Computed values

With r²SCAN, we obtain for an In atom (bonded to 6 O; 3.44 Å from the defect) at an O vacancy (charge 0; the missing O was bonded to 3 Ga; nearest metals Ga at 1.7 Å, Ga at 1.9 Å, Ga at 2.4 Å, Ga at 2.8 Å and Zn at 3.3 Å) in amorphous InGaZnO4 (cooled at 3 K/ps) (remark: not checked against measurements; a learned potential made the glass; with the core hole its sign may differ) an initial-state In 1s core-level binding energy shift relative to the In average in the defect-free film of -0.18 eV and a defect-induced initial-state shift in the In 1s binding energy of the same atom of 0.08 eV.

Calculations on tantalum substituted for aluminum at the (101)[010] symmetrical tilt grain boundary in theta-CuAl2 (solute concentration at the boundary of 1 atom/0.92 nm²) with r²SCAN (remark: not checked against measurements; a lower structure of the clean boundary exists) yield a Rice-Wang change in work of separation per solute atom, solute at its most stable site on either fracture surface (negative if embrittling) of 0.31 eV, a Δ(2γ_int), solute at its most stable site on either fracture surface of 0.05 J m⁻² and a surface binding energy of the solute with respect to a substitutional site in bulk CuAl2, most stable site on either fracture surface, negative for binding of 0.17 eV.

With HSE, we obtain for interstitial Fe in zinc-blende SiGe [F-43m] (an ordered alloy, charge +1, spin 3/2, about C3v symmetry, nucleus: Fe with 4 Si at 2.45 to 2.50 Å and 6 Ge at 2.77 to 2.85 Å, part of the defect and with the most spin) a net spin within the atom's Voronoi cell of 2.813 electrons, a spin-up minus spin-down s occupation in the atom's PAW sphere of 0.017 electrons, a PAW-sphere p spin population of the atom of 0.016 electrons and an atomic d spin population ρd (PAW sphere) of 2.732 electrons.

With DD-PBE0 on HSE06 geometries, we obtain for the P self-interstitial in zinc-blende InP (charge +2, spin 1/2, about C3v symmetry, nucleus: P with 4 In at 2.56 to 2.57 Å, 3.19 Å from the atom with the most spin) (remark: this charge is never the stable one) a net spin within the atom's Voronoi cell of 0.013 electrons.

Calculations on the reaction O-H* + HfCl4 → O-HfCl3* + HCl on amorphous MoO3 slab with a surface OH density of 4.1 per nm², modeling the native oxide on molybdenum (supercell area 1.46 nm², p_gas = 10 Pa) with transition-state theory on rev-vdW-DF2//r2SCAN+rVV10 (remark: not checked against measurements; one patch of a glass that a learned potential made) yield an Ea,des of the gaseous product at 250 °C (Arrhenius) of 0.42 eV and a 250 °C desorption rate constant of the gaseous product, as log10(k/s⁻¹) of 11.5.

With GGA-PBEsol, we obtain for SrTiO3 in the perovskite structure with 6 La and 6 Al substituting for Sr and Ti, respectively, per 8 f.u. (one quasi-random cell, stress-free, space group Ama2, pseudocubic axes a ≤ b ≤ c) (remark: not checked against measurements) a unit cell parameter a of 3.800 angstrom, a unit cell parameter b of 3.812 angstrom, a c of 3.812 angstrom, a V_cell/Z of 55.22 Å^3, an avg. ∠M–X–M (X = anion linking MX₆ octahedra) of 168.2 deg and a maximum lattice angle deviation from 90° of 0.3 deg.

With PBEsol at r2SCAN's lattice, we obtain for a vacancy–H defect pair (V_{N}–H_{i}) in w-AlN (charge 0, Cs symmetry, local vibrational mode: the 2nd highest of 3, a bend or wag of H across its bonds to Al and Al) a harmonic frequency of 1139 cm-1.

With r2SCAN+rVV10, we obtain for a 5-atom Cu cluster on bare bixbyite In2O3(111) (lowest heaped or upright form) a d_min(Cu-Cu) in the cluster of 2.32 angstrom, a shortest distance to a surface O atom of 1.87 angstrom, a net Bader charge of the cluster of 0.99 e, a Hirshfeld-partitioned net spin moment on the supported cluster of 0.0 μ_B and an adhesion energy from a single-point free-cluster reference at the supported geometry (positive if bound) of 6.25 eV.

Calculations on 5-atom W cluster on the Rh(111) surface (no chemical reaction with the support) with RPBE (remark: the same calculation in r2SCAN+rVV10 missed its lab check; rests on an intact structure that is metastable against reacting with the surface) yield an energy of the heaped or upright form less the flat-lying form of 0.59 eV.

Calculations on the gas-phase reaction SnMe3(NH2) → SnMe2(NH2) + Me with PBE0-D3(BJ) yield a d(Sn-C) to the leaving ligand in the reactant of 2.152 angstrom, a Wiberg-Mayer bond order to the leaving group (total) of 0.83, a relaxed force constant (1/compliance constant) of the scissile bond of 207 N/m, a net charge on the dissociating ligand in the undissociated reactant from Bader analysis of -0.40 e and a bond snapping energy (electronic, unrelaxed fragments) of 319 kJ mol⁻¹.

Calculations on gaseous CuO2 (name: copper dioxide) with r2SCAN-D4//ωB97X-D3(BJ) (remark: the doublet is spin-contaminated, so the true gap may differ much; a ground state's spin is unsure) yield an Eel(doublet) − Eel(quartet) of 0.00 eV.

With ωB97M-V//ωB97X-D3(BJ), we obtain for gas-phase bond cleavage in MoO2Cl(NH2)⁻ yielding MoO2(NH2) + Cl⁻ (remark: not checked against measurements; a structure keeps a stray imaginary mode) a fragmentation energy at 0 K of 2.59 eV.